{"formula": "the aqueous equilibrium [Ce(C2O4)(H2O)6]⁺ + C2O4²⁻ ⇌ [Ce(C2O4)2(H2O)4]⁻ + 2 H2O", "case": "ligand, in any protonation state: oxalate", "xc": "ωB97M-V/SMD//B3LYP-D4 with 12 explicit outer waters", "remark": "this method missed its lab check; the method's mean absolute error on like measurements is 1.8 log units", "log K for binding at 25 °C": 3.4, "standard-state reaction Gibbs free energy (25 °C) [kJ/mol]": -19.3}
{"formula": "reaction [In(H2O)6]³⁺ + CH4N2S ⇌ [In(CH4N2S)(H2O)5]³⁺ + H2O in aqueous solution", "case": "ligand, in any protonation state: thiourea", "xc": "ωB97M-V/SMD//B3LYP-D4 with 12 explicit outer waters plus a DLPNO-CCSD(T) correction found without them", "remark": "the same calculation in ωB97M-V/SMD missed its lab check; the method's mean absolute error on like measurements is 2.3 log units; a structure keeps a stray imaginary mode", "log K for binding at 25 °C": 1.0}
{"formula": "reaction of [Cu(H2O)6]²⁺ with C3H3N2⁻ in water to give [Cu(C3H4N2)(OH)(H2O)3]⁺ and 2 H2O", "case": "ligand, in any protonation state: imidazole", "xc": "LC-ωPBE-D3(BJ)/SMD//B3LYP-D4 with no outer waters", "remark": "the same calculation in ωB97M-V/SMD missed its lab check; the method's mean absolute error on like measurements is 8.8 log units", "log K for binding at 25 °C": 22.2}
{"formula": "the aqueous equilibrium [Co(H2O)6]³⁺ + C2O4²⁻ ⇌ [Co(C2O4)(H2O)4]⁺ + 2 H2O", "case": "ligand, in any protonation state: oxalate", "xc": "LC-ωPBE-D3(BJ)/SMD//B3LYP-D4 with no outer waters", "remark": "the same calculation in ωB97M-V/SMD missed its lab check; the method's mean absolute error on like measurements is 8.8 log units", "log K for binding at 25 °C": 30.7}
{"formula": "aqueous equilibrium [Mg(H2O)6]²⁺ + C2H4O7P2⁴⁻ ⇌ [Mg(C2H4O7P2)(H2O)4]²⁻ + 2 H2O", "case": "ligand, in any protonation state: 1-hydroxyethane-1,1-diphosphonate", "xc": "PBE0-D3(BJ)/SMD//B3LYP-D4 with no outer waters", "remark": "the same calculation in ωB97M-V/SMD missed its lab check; the method's mean absolute error on like measurements is 8.8 log units", "log K for binding at 25 °C": 27.1}
{"formula": "the aqueous equilibrium [In(NO3)(H2O)5]²⁺ + NO3⁻ ⇌ [In(NO3)2(H2O)4]⁺ + H2O", "case": "ligand, in any protonation state: nitrate", "xc": "ωB97M-V/SMD//B3LYP-D4 with no outer waters", "remark": "this method missed its lab check; the method's mean absolute error on like measurements is 8.1 log units", "log K for binding at 25 °C": 1.6, "standard-state reaction Gibbs free energy (25 °C) [kJ/mol]": -9.2}
{"formula": "the aqueous equilibrium [Ni(H2O)6]²⁺ + C3H5O3⁻ ⇌ [Ni(C3H5O3)(H2O)4]⁺ + 2 H2O", "case": "ligand, in any protonation state: L-lactate", "xc": "ωB97M-V/SMD//B3LYP-D4 with 12 explicit outer waters", "remark": "this method missed its lab check; the method's mean absolute error on like measurements is 1.8 log units", "log K for binding at 25 °C": 6.3, "standard-state reaction Gibbs free energy (25 °C) [kJ/mol]": -35.8}
{"formula": "reaction [In(H2O)6]³⁺ + CH5N ⇌ [In(CH5N)(H2O)5]³⁺ + H2O in aqueous solution", "case": "ligand, in any protonation state: methylamine", "xc": "PBE0-D3(BJ)/SMD//B3LYP-D4 with no outer waters", "remark": "the same calculation in ωB97M-V/SMD missed its lab check; the method's mean absolute error on like measurements is 8.8 log units", "log K for binding at 25 °C": 7.5}
{"formula": "reaction of [Co(H2O)6]²⁺ with C5H8NO2⁻ in water to give [Co(C5H8NO2)(H2O)4]⁺ and 2 H2O", "case": "ligand, in any protonation state: L-prolinate", "xc": "ωB97M-V/SMD//B3LYP-D4 with no outer waters", "remark": "this method missed its lab check; the method's mean absolute error on like measurements is 8.1 log units", "log K for binding at 25 °C": 12.7, "standard-state reaction Gibbs free energy (25 °C) [kJ/mol]": -72.6}
{"formula": "the aqueous equilibrium [Mn(H2O)6]²⁺ + H3SiO4⁻ ⇌ [Mn(H3SiO4)(H2O)5]⁺ + H2O", "case": "ligand, in any protonation state: silicate", "xc": "LC-ωPBE-D3(BJ)/SMD//B3LYP-D4 with no outer waters", "remark": "the same calculation in ωB97M-V/SMD missed its lab check; the method's mean absolute error on like measurements is 8.8 log units", "log K for binding at 25 °C": 9.5}
{"formula": "reaction of [Ni(H2O)6]²⁺ with C6H15NO3 in water to give [Ni(C6H15NO3)(H2O)2]²⁺ and 4 H2O", "case": "ligand, in any protonation state: triethanolamine", "xc": "PBE0-D3(BJ)/SMD//B3LYP-D4 with 12 explicit outer waters", "remark": "the same calculation in ωB97M-V/SMD missed its lab check; the method's mean absolute error on like measurements is 2.2 log units", "log K for binding at 25 °C": 11.0}
{"formula": "reaction [Cu(H2O)4]⁺ + C6H4NO2⁻ ⇌ [Cu(C6H4NO2)(H2O)] + 3 H2O in aqueous solution", "case": "ligand, in any protonation state: picolinate", "xc": "ωB97M-V/SMD//B3LYP-D4 with 12 explicit outer waters plus a DLPNO-CCSD(T) correction found without them", "remark": "the same calculation in ωB97M-V/SMD missed its lab check; the method's mean absolute error on like measurements is 2.3 log units", "log K for binding at 25 °C": 8.5}
{"formula": "F⁻ binding to [Bi(H2O)8]³⁺ in water to give [BiF(H2O)7]²⁺ and H2O", "xc": "r2SCAN-D4/SMD//B3LYP-D4 with 12 explicit outer waters", "remark": "the same calculation in ωB97M-V/SMD missed its lab check; the method's mean absolute error on like measurements is 1.9 log units", "log K for binding at 25 °C": 3.6}
{"formula": "the aqueous equilibrium [Co(H2O)6]²⁺ + Br⁻ ⇌ [CoBr(H2O)5]⁺ + H2O", "xc": "ωB97M-V/C-PCM//B3LYP-D4 with no outer waters", "remark": "the same calculation in ωB97M-V/SMD missed its lab check", "log K for binding at 25 °C": 4.4}
{"formula": "anation of [IrCl2(H2O)4]⁺ by Cl⁻ to yield [IrCl3(H2O)3] and H2O in aqueous medium", "xc": "ωB97M-V/SMD//B3LYP-D4 with no outer waters", "remark": "this method missed its lab check; the method's mean absolute error on like measurements is 8.1 log units", "log K for binding at 25 °C": 12.2, "standard-state reaction Gibbs free energy (25 °C) [kJ/mol]": -69.9}
{"formula": "reaction [Al(H2O)6]³⁺ + CH4N2O ⇌ [Al(CH4N2O)(H2O)5]³⁺ + H2O in aqueous solution", "case": "ligand, in any protonation state: urea", "xc": "ωB97M-V/SMD//B3LYP-D4 with 12 explicit outer waters plus a DLPNO-CCSD(T) correction found without them", "remark": "the same calculation in ωB97M-V/SMD missed its lab check; the method's mean absolute error on like measurements is 2.3 log units", "log K for binding at 25 °C": 0.2}
{"formula": "the aqueous equilibrium [Zn(CH2N5)(H2O)5]⁺ + CH2N5⁻ ⇌ [Zn(CH2N5)2(H2O)4] + H2O", "case": "ligand, in any protonation state: 5-aminotetrazolate", "xc": "ωB97M-V/SMD//B3LYP-D4 with 12 explicit outer waters", "remark": "this method missed its lab check; the method's mean absolute error on like measurements is 1.8 log units", "log K for binding at 25 °C": 3.0, "standard-state reaction Gibbs free energy (25 °C) [kJ/mol]": -16.9}
{"formula": "reaction of [Ca(H2O)9]²⁺ with H2PO4⁻ in water to give [Ca(H2PO4)(H2O)7]⁺ and 2 H2O", "case": "ligand, in any protonation state: phosphate", "xc": "ωB97M-V/C-PCM//B3LYP-D4 with no outer waters", "remark": "the same calculation in ωB97M-V/SMD missed its lab check", "log K for binding at 25 °C": 7.6}
{"formula": "[Ga(H2O)6]^3+ + C4H5NO4^2- = [Ga(C4H5NO4)(H2O)3]^+ + 3 H2O (aqueous)", "case": "ligand, in any protonation state: L-aspartate", "xc": "r2SCAN-D4/SMD//B3LYP-D4 with no outer waters", "remark": "the same calculation in ωB97M-V/SMD missed its lab check; the method's mean absolute error on like measurements is 8.8 log units", "log K for binding at 25 °C": 33.7}
{"formula": "the aqueous equilibrium [Co(H2O)6]²⁺ + NO2⁻ ⇌ [Co(NO2)(H2O)4]⁺ + 2 H2O", "case": "ligand, in any protonation state: nitrite", "xc": "LC-ωPBE-D3(BJ)/SMD//B3LYP-D4 with no outer waters", "remark": "the same calculation in ωB97M-V/SMD missed its lab check; the method's mean absolute error on like measurements is 8.8 log units", "log K for binding at 25 °C": 4.8}
{"formula": "reaction of [Zn(H2O)6]²⁺ with NO2⁻ in water to give [Zn(NO2)(H2O)4]⁺ and 2 H2O", "case": "ligand, in any protonation state: nitrite", "xc": "ωB97M-V/SMD//B3LYP-D4 with 12 explicit outer waters", "remark": "this method missed its lab check; the method's mean absolute error on like measurements is 1.8 log units", "log K for binding at 25 °C": 3.9, "standard-state reaction Gibbs free energy (25 °C) [kJ/mol]": -22.2}
{"formula": "reaction of [Cd(H2O)7]²⁺ with C2H3N3 in water to give [Cd(C2H3N3)(H2O)5]²⁺ and 2 H2O", "case": "ligand, in any protonation state: 1,2,4-triazole", "xc": "PBE0-D3(BJ)/SMD//B3LYP-D4 with no outer waters", "remark": "the same calculation in ωB97M-V/SMD missed its lab check; the method's mean absolute error on like measurements is 8.8 log units", "log K for binding at 25 °C": 3.2}
{"formula": "anation of aqueous [FeCl(H2O)5]²⁺ by Cl⁻ yielding [FeCl2(H2O)4]⁺ + H2O", "xc": "PBE0-D3(BJ)/SMD//B3LYP-D4 with no outer waters", "remark": "the same calculation in ωB97M-V/SMD missed its lab check; the method's mean absolute error on like measurements is 8.8 log units", "log K for binding at 25 °C": 12.3}
{"formula": "aqueous equilibrium [Sc(H2O)7]³⁺ + C2H4O7P2⁴⁻ ⇌ [Sc(C2H5O7P2)(OH)(H2O)3]⁻ + 3 H2O", "case": "ligand, in any protonation state: 1-hydroxyethane-1,1-diphosphonate", "xc": "r2SCAN-D4/SMD//B3LYP-D4 with 12 explicit outer waters", "remark": "the same calculation in ωB97M-V/SMD missed its lab check; the method's mean absolute error on like measurements is 1.9 log units", "log K for binding at 25 °C": 23.0}